At the DD-PBE0 on HSE06 geometries level, interstitial Nb in diamond cubic Si in Fd-3m (charge +2, spin 3/2, about Td symmetry) (remark: sensitive to the k-mesh) shows a net spin on all the Nb atoms of 1.02 electrons and a net spin on all the Si atoms of 1.98 electrons.

At the r2SCAN on HSE06 geometries level, Nb on Si's site in α-quartz SiO2 in P3221 (charge -1, spin 1, about C2 symmetry) shows a net spin on all the Nb atoms of 1.52 electrons, a net spin on all the O atoms of 0.45 electrons and a net spin on all the Si atoms of 0.03 electrons.